Within r²SCAN+rVV10+SOC, a (010)-oriented Sc6As5Se surface (C2/m) (slab thickness = 5.7 Å) is found to have a work function of 4.0 eV.